Crystal; Case; Theory; Remark; Result
Sc solute at the Σ9(221)[1-10] STGB in fcc Cu; one segregated atom for every 0.77 nm² of boundary; DFT-r2SCAN; only its sign was checked against measurements; "Rice-Wang embrittlement energy per solute atom, signed negative for embrittlers and positive for cohesion enhancers, solute at its lowest-energy site on either fracture surface -0.04 eV; solute-induced change in work of separation, with the solute at its most stable site on either fracture surface -0.01 J/m^2"
P substituting for Ir at the Σ5 (310)[001] symmetric tilt grain boundary in CsCl-type IrAl; one solute atom per 0.85 nm²; DFT-r2SCAN; not checked against measurements; "Rice-Wang change in work of separation per solute atom, solute left in its as-cleaved position (negative if embrittling) -0.76 eV; change in work of separation per area, solute retained at the site exposed by cleavage -0.14 J/m^2; segregation energy at the free surface without solute redistribution after cleavage, zero at a substitutional site in bulk IrAl (negative = segregates) -3.06 eV"
P substituting for Cu at the coincidence interface of Al-terminated θ-CuAl2(001) with two sheets of graphene; one solute atom per 1.08 nm², matched at 3:20 surface cells, rotated by 15°, graphene strained by 3.5% and -0.4%; RPBE+D4; "the same calculation in r2SCAN missed its lab check; an idealized interface, with no sites tried inside the graphene"; ΔW_sep per solute atom (Rice-Wang), solute on the CuAl2 fracture surface, negative for embrittlement -0.28 eV
Al-site Cl at the commensurate NiAl(110)/TaN(0001) heterointerface, with TaN in the WC structure type and Ta-terminated; A = 1.51 nm² per solute, coincidence lattice of 13:20 surface meshes, azimuthal rotation 16.1°, TaN strained by 1.5% and -0.6%; DFT-PBEsol; "the same calculation in r2SCAN missed its lab check; an idealized interface, with no sites tried inside the TaN; the conductor would break within itself first"; ΔW_sep per solute atom (Rice-Wang), solute on the NiAl fracture surface, negative for embrittlement -1.72 eV
S at the Σ7 (21-30)[0001] symmetric tilt grain boundary in hcp Ru; one solute atom per 0.61 nm²; RPBE; "only its sign in r2SCAN was checked against measurements; the host has moments that may be an artifact"; Rice-Wang embrittlement energy per solute atom, signed negative for embrittlers and positive for cohesion enhancers, solute at its lowest-energy site on either fracture surface -2.68 eV
H solute atom at the [1-10]-axis Σ11 symmetric tilt CSL boundary on the (113) plane of fcc Ir; one segregated atom for every 0.86 nm² of boundary; DFT-PBEsol; only its sign in r2SCAN was checked against measurements; Rice-Wang change in work of separation per solute atom, solute left in its as-cleaved position (negative if embrittling) -1.22 eV
interstitial F at the coincidence interface of Al-terminated θ-CuAl2(001) with TiN(001); A = 0.72 nm² per solute, coincidence lattice of 1:4 surface meshes, azimuthal rotation 0°, TiN strained by 0.3% and 0.3%; DFT-r2SCAN; "this method missed its lab check; an idealized interface, with no sites tried inside the TiN"; "ΔW_sep per solute atom (Rice-Wang), solute on the TiN fracture surface, negative for embrittlement -0.50 eV; ΔW_sep/A, solute on the TiN fracture surface -0.11 J/m^2"
F at the Σ7 (321)[-111] symmetric tilt grain boundary in bcc Mo; one solute atom per 0.93 nm²; RPBE; only its sign in r2SCAN was checked against measurements; Rice-Wang change in work of separation per solute atom, solute left in its as-cleaved position (negative if embrittling) -3.42 eV
interstitial B at the Σ11 (113)[1-10] symmetric tilt grain boundary in L12 Al3Sc; one segregated atom for every 1.11 nm² of boundary; DFT-PBEsol; not checked against measurements; Rice-Wang embrittlement energy per solute atom, signed negative for embrittlers and positive for cohesion enhancers, solute at its lowest-energy site on either fracture surface 0.19 eV
silicon solute at the Σ7 CSL symmetric tilt boundary (321)[-111] in fcc rhodium; one segregated atom for every 0.81 nm² of boundary; RPBE; only its sign in r2SCAN was checked against measurements; Rice-Wang embrittlement energy per solute atom, signed negative for embrittlers and positive for cohesion enhancers, solute at its lowest-energy site on either fracture surface -0.18 eV
substitutional Mn on the Al site at the Σ3 (111)[1-10] symmetric tilt grain boundary of CsCl-type RuAl; one segregated atom for every 0.62 nm² of boundary; DFT-PBEsol; "not checked against measurements; the fracture surfaces are metastable"; Rice-Wang embrittlement energy per solute atom, signed negative for embrittlers and positive for cohesion enhancers, solute at its lowest-energy site on either fracture surface -0.05 eV
palladium segregated at the Mo(001)∥TiN(001) coincidence interface; A = 0.79 nm² per solute, coincidence lattice of 8:9 surface meshes, azimuthal rotation 45°, TiN strained by -0.7% and -0.7%; RPBE; "the same calculation in r2SCAN missed its lab check; an idealized interface, with no sites tried inside the TiN"; ΔW_sep per solute atom (Rice-Wang), solute on the TiN fracture surface, negative for embrittlement 2.85 eV
Cl substituting for Ni at the coincidence interface of NiAl(110) with bcc Ta(110); area per solute 0.70 nm², surface cell ratio 2:3, relative rotation 0°, residual Ta strain 0.1% / 0.1%; DFT-r2SCAN; "this method missed its lab check; an idealized interface, with no sites tried inside the Ta; the conductor would break within itself first"; "Rice-Wang change in work of separation per solute atom, solute on the Ta fracture surface (negative if embrittling) -4.36 eV; solute-induced change in work of separation, with the solute on the Ta side after fracture -1.00 J/m^2"
Ni at the Cu(111)/TiN(111) coincidence interface with Ti-terminated TiN; A = 0.66 nm² per solute, coincidence lattice of 4:3 surface meshes, azimuthal rotation 30°, TiN strained by -2.4% and -2.4%; DFT-PBEsol; "the same calculation in r2SCAN missed its lab check; an idealized interface, with no sites tried inside the TiN; the conductor would break within itself first"; Rice-Wang change in work of separation per solute atom, solute on the Cu fracture surface (negative if embrittling) 0.25 eV
Cl on the Co site at the coincidence interface between CoAl(110) and Si-terminated 3C-SiC(111); A = 0.90 nm² per solute, coincidence lattice of 8:11 surface meshes, azimuthal rotation 12.4°, SiC strained by 3.1% and -3.3%; DFT-r2SCAN; "this method missed its lab check; an idealized interface, with no sites tried inside the SiC; may not be fully relaxed; the host has moments that may be an artifact; the interface was relaxed in a higher electronic state; includes a transfer of charge that parted faces wouldn't have"; "ΔW_sep per solute atom (Rice-Wang), solute on the SiC fracture surface, negative for embrittlement -3.29 eV; ΔW_sep/A, solute on the SiC fracture surface -0.58 J/m^2"
S at the coincidence interface of Cu(111) with N-terminated WC-type TaN(0001); one solute atom per 0.66 nm², matched at 4:3 surface cells, rotated by 30°, TaN strained by -0.6% and -0.6%; DFT-PBEsol; "the same calculation in r2SCAN missed its lab check; an idealized interface, with no sites tried inside the TaN; the fracture surfaces are metastable"; Rice-Wang change in work of separation per solute atom, solute on the Cu fracture surface (negative if embrittling) -1.81 eV
N_i at the (111) twin boundary in MnP-type NiSi; one segregated atom for every 1.14 nm² of boundary; RPBE; "not checked against measurements; the cut leaves faces that lie above the crystal's plain ones"; Rice-Wang embrittlement energy per solute atom, signed negative for embrittlers and positive for cohesion enhancers, solute at its lowest-energy site on either fracture surface -1.62 eV
Cl on the Ru site at the coincidence interface between RuAl(110) and Si-terminated 3C-SiC(111); A = 1.64 nm² per solute, coincidence lattice of 13:20 surface meshes, azimuthal rotation 16.1°, SiC strained by 0.8% and -1.3%; DFT-r2SCAN; "this method missed its lab check; an idealized interface, with no sites tried inside the SiC; the host has moments that may be an artifact"; "ΔW_sep per solute atom (Rice-Wang), solute on the RuAl fracture surface, negative for embrittlement -2.80 eV; ΔW_sep/A, solute on the RuAl fracture surface -0.27 J/m^2"
Cl substituting for Ni at the Σ9 (221)[1-10] symmetric tilt grain boundary in CsCl-type NiAl; one segregated atom for every 0.74 nm² of boundary; RPBE; "not checked against measurements; the fracture surfaces are metastable; a lower, rearranged form isn't counted; the cut leaves faces that lie above the crystal's plain ones"; Rice-Wang change in work of separation per solute atom, solute left in its as-cleaved position (negative if embrittling) -4.24 eV
phosphorus substituted for silicon at the coherent interface between C54-phase TiSi2(001) and oxygen-terminated alpha-quartz SiO2(0001); a single solute atom per 0.59 nm², 1:1 in-plane cell ratio, misoriented by 0.1°, SiO2 strained -2.9%/-3.4%, shortest axis taken as a and longest as c; RPBE; "the same calculation in r2SCAN missed its lab check; an idealized interface, with no sites tried inside the SiO2; the conductor would break within itself first; the fracture surfaces are metastable; the bare oxygen-rich face may have a lower form"; ΔW_sep per solute atom (Rice-Wang), solute on the TiSi2 fracture surface, negative for embrittlement -0.34 eV
O segregant at the N-terminated Mo(110)/WC-type TaN(0001) coincidence interface; A = 1.05 nm² per solute, coincidence lattice of 15:14 surface meshes, azimuthal rotation 0.4°, TaN strained by 1.4% and -0.7%; DFT-PBEsol; "the same calculation in r2SCAN missed its lab check; an idealized interface, with no sites tried inside the TaN; the fracture surfaces are metastable"; ΔW_sep per solute atom (Rice-Wang), solute on the TaN fracture surface, negative for embrittlement -0.91 eV
solute Al at the Mo(110)/bcc-Ta(110) CSL heterointerface; area per solute 0.63 nm², surface cell ratio 9:8, relative rotation 19.5°, residual Ta strain 1.1% / 1.1%; RPBE; "the same calculation in r2SCAN missed its lab check; an idealized interface, with no sites tried inside the Ta; an atom of the conductor has entered the other material"; Rice-Wang change in work of separation per solute atom, solute on the Mo fracture surface (negative if embrittling) -0.80 eV
Ta at the coincidence interface of Cu(111) with Si-terminated 3C-SiC(111); one solute atom per 0.72 nm², matched at 13:9 surface cells, rotated by 13.9°, SiC strained by -1.4% and -1.4%; RPBE; "the same calculation in r2SCAN missed its lab check; an idealized interface, with no sites tried inside the SiC; the conductor would break within itself first; includes a transfer of charge that parted faces wouldn't have"; ΔW_sep per solute atom (Rice-Wang), solute on the SiC fracture surface, negative for embrittlement 1.29 eV
P on the Al sublattice at the Σ5 (310)[001] symmetric tilt GB of θ-phase CuAl2; one segregated atom for every 0.91 nm² of boundary; DFT-r2SCAN; not checked against measurements; "Rice-Wang embrittlement energy per solute atom, signed negative for embrittlers and positive for cohesion enhancers, solute at its lowest-energy site on either fracture surface -0.63 eV; solute-induced change in work of separation, with the solute at its most stable site on either fracture surface -0.11 J/m^2; ΔE_seg,surf vs substitutional site in bulk CuAl2, most stable site on either fracture surface, negative if bound -1.14 eV"